Formula & Space group & Case & Theory & Remark & Result & lab value \\
\hline
RbBrCl$_{2}$ & R-3m, no. 166 & - & DFT-LDA & - & CBM effective mass 0.80 mₑ & - \\
Al$_{2}$Se$_{5}$ & I4/m, no. 87 & - & r2SCAN meta-GGA & - & D$_{calc}$ 4.227 g/cm³; mean NN distance 2.451 Å; lattice parameter along the a axis 7.426 Å; cell parameter along the c axis 6.395 Å; average distance from the Al site to its 4 nearest neighbors 2.414 Å & - \\
Ga$_{5}$Al$_{2}$P$_{3}$Sb$_{4}$ & R3m, no. 160 & +3% biaxial strain in the (0001) plane & r2SCAN meta-GGA & - & E(ε) − E(0) 19.01 meV atom⁻¹; ⟨σ$_{∥}$⟩ (tension positive) 3.829 GPa & - \\
Li$_{2}$TlAsI$_{6}$ & R-3, no. 148 & - & DFT (PBEsol) & - & volume 35.8 Å³/atom & - \\
Sr$_{3}$Sc$_{2}$O$_{6}$ & I4/mmm, no. 139 & - & HSE06 hybrid DFT & - & D$_{calc}$ 4.493 g/cm³; mean NN distance 2.138 Å; lattice parameter along the a axis 4.061 Å; cell parameter along the c axis 20.12 Å; average distance from the Sc site to its 5 nearest neighbors 2.043 Å & - \\
Mg$_{2}$CdHg$_{4}$Te$_{7}$ & R3m, no. 160 & - & HSE06 hybrid DFT & - & theoretical direct band gap 0.608 eV & - \\
HgAlSeBr & Cm, no. 8 & - & MACE-MPA-0 (machine-learned potential) & doubtful & wavenumber of the lowest-lying optical phonon at the Brillouin zone centre (negative if imaginary) 12.92 cm⁻¹ & - \\
Sc$_{2}$TiGaC & P4/mmm, no. 123 & - & DFT-LDA & - & volume 15.7 Å³/atom & - \\
delta1-MoN & - & +0.75% shear strain between [1-100] and [11-20] & HSE06 hybrid DFT & - & wavenumber of the lowest-lying optical phonon at the Brillouin zone centre (negative if imaginary) 515.4 cm⁻¹ & - \\
Lu2TaBiO8 & C2 & - & r2SCAN+rVV10 & - & volume 12.1 Å³/atom & - \\
InAlS$_{3}$ & R3m, no. 160 & +1.5% biaxial strain in the (0001) plane & PET-OMat-S+D3(BJ) (machine-learned potential) & - & E(ε) − E(0) 3.490 meV atom⁻¹; ⟨σ$_{∥}$⟩ (tension positive) 1.743 GPa & - \\
LaAuAl & Imm2 & - & DFT (PBEsol) & - & B$_{0}$ 78 GPa & - \\
CdZn$_{3}$S$_{3}$Se & R3m, no. 160 & - & DFT (PBEsol) & - & formation enthalpy -0.72 eV per atom & - \\
SrLuAgSe3 & Cmcm & - & PET-OMAD-S (machine-learned potential) & without LO-TO splitting & highest-frequency Γ mode without LO–TO splitting 183 cm⁻¹ & - \\
MgCd2SeTe2 & Cm & at 4 GPa & evGW0@PBEsol & - & theoretical direct band gap 2.186 eV & - \\
HgInPTe & R3m & -1.5% biaxial strain in the (10-10) plane & r2SCAN meta-GGA & - & wavenumber of the lowest-lying optical phonon at the Brillouin zone centre (negative if imaginary) 23.61 cm⁻¹ & - \\
ScTa3Zr2 & P-62m & - & optB88-vdW & - & near-Fermi-level density of states (DOS, window half-width ≈ 0.2 eV) 1.339 states/eV per atom & - \\
TiIr$_{2}$In & P4/mmm, no. 123 & on the lattice of ScIr2In & DFT-LDA & - & near-Fermi-level density of states (DOS, window half-width ≈ 0.2 eV) 0.722 states/eV per atom; avg. Fermi velocity v$_{F}$ 3.147 10⁵ m/s & - \\
MgLa$_{3}$Y$_{2}$ & P4/mmm, no. 123 & - & r2SCAN meta-GGA & doubtful: it relaxed to a cell whose proportions differ from the given one's by over 8% & wavenumber of the lowest-lying optical phonon at the Brillouin zone centre (negative if imaginary) 47.69 cm⁻¹ & - \\
TaNbMo$_{8}$ & Cmmm, no. 65 & +2% biaxial strain in the (001) plane & DFT (PBEsol) & - & wavenumber of the lowest-lying optical phonon at the Brillouin zone centre (negative if imaginary) 103.9 cm⁻¹ & - \\
MgGeF$_{4}$ & Amm2, no. 38 & - & RPA@r2SCAN & doubtful: it includes the strain energy of another functional's geometry & formation enthalpy -2.68 eV per atom & - \\
MgLaPt2P2 & P-3m1 & - & N12 & - & wavenumber of the lowest-lying optical phonon at the Brillouin zone centre (negative if imaginary) 66.43 cm⁻¹ & - \\
SnB$_{2}$ZrS$_{3}$O$_{3}$ & P1, no. 1 & - & HSE06 hybrid DFT & - & formation enthalpy -1.66 eV per atom & - \\
Ca$_{3}$Bi$_{2}$ & P-3m1, no. 164 & - & SevenNet-0 (machine-learned potential) & - & formation enthalpy -0.87 eV per atom & formation enthalpy -448 kJ/mol, or -0.928 eV/atom (La2O3 type (D5_2), 298 K) \\